Computed values

According to r²SCAN, W impurity in molybdenum phosphide in P-6m2 (rich limits set by the pure elements or spontaneous vacancies, ignoring other compounds) (remark: not checked against measurements; this route is in doubt) has an equilibrium interstitial diffusion activation energy Q in the Mo-rich limit, measured from its lowest-energy site of 8.16 eV and an equilibrium interstitial diffusion activation energy Q in the P-rich limit, measured from its lowest-energy site of 9.57 eV.
At the RPBE on r2SCAN geometries level, Ti impurity in dinickel silicide in Pnma (rich limits set by the pure elements or spontaneous vacancies, ignoring other compounds) (remark: not checked against measurements; this route is in doubt) shows an equilibrium interstitial diffusion activation energy Q in the Ni-rich limit, measured from its lowest-energy site of 4.86 eV and an equilibrium interstitial diffusion activation energy Q in the Si-rich limit, measured from its lowest-energy site of 4.42 eV.
According to r²SCAN, Pt impurity in hafnium diboride in P6/mmm (rich limits set by the pure elements or spontaneous vacancies, ignoring other compounds) (remark: not checked against measurements; may not be converged with the cell's size; this route is in doubt) has an equilibrium interstitial diffusion activation energy Q in the Hf-rich limit, measured from its lowest-energy site of 10.50 eV and an equilibrium interstitial diffusion activation energy Q in the B-rich limit, measured from its lowest-energy site of 10.24 eV.
According to r²SCAN, dissolved Mo in IrO2 in P42/mnm (rich limits set by the pure elements or spontaneous vacancies, ignoring other compounds) (remark: not checked against measurements) has an equilibrium interstitial diffusion activation energy Q in the Ir-rich limit, measured from its lowest-energy site of 5.88 eV and an equilibrium interstitial diffusion activation energy Q in the O-rich limit, measured from its lowest-energy site of 8.74 eV.
According to RPBE on r2SCAN geometries, dissolved Os in Ti5Si3 in P63/mcm (rich limits set by the pure elements or spontaneous vacancies, ignoring other compounds) (remark: not checked against measurements; a lower, disordered structure isn't counted; this route is in doubt) has an equilibrium interstitial diffusion activation energy Q in the Ti-rich limit, measured from its lowest-energy site of 2.15 eV and an equilibrium interstitial diffusion activation energy Q in the Si-rich limit, measured from its lowest-energy site of 2.82 eV.
According to RPBE on r2SCAN geometries, Be impurity in hafnium mononitride in Fm-3m (rich limits set by the pure elements or spontaneous vacancies, ignoring other compounds) (remark: not checked against measurements) has an equilibrium interstitial diffusion activation energy Q in the Hf-rich limit, measured from its lowest-energy site of 5.32 eV and an equilibrium interstitial diffusion activation energy Q in the N-rich limit, measured from its lowest-energy site of 5.44 eV.
At the r²SCAN level, Os impurity in tantalum hemicarbide in P-3m1 (rich limits set by the pure elements or spontaneous vacancies, ignoring other compounds) (remark: not checked against measurements; a lower, disordered structure isn't counted; this route is in doubt) shows an equilibrium interstitial diffusion activation energy Q in the Ta-rich limit, measured from its lowest-energy site of 7.83 eV and an equilibrium interstitial diffusion activation energy Q in the C-rich limit, measured from its lowest-energy site of 8.93 eV.
According to RPBE on r2SCAN geometries, Sb impurity in diniobium nitride in P-31m (rich limits set by the pure elements or spontaneous vacancies, ignoring other compounds) (remark: not checked against measurements; a lower, disordered structure isn't counted; this route is in doubt) has an equilibrium interstitial diffusion activation energy Q in the Nb-rich limit, measured from its lowest-energy site of 5.03 eV and an equilibrium interstitial diffusion activation energy Q in the N-rich limit, measured from its lowest-energy site of 6.25 eV.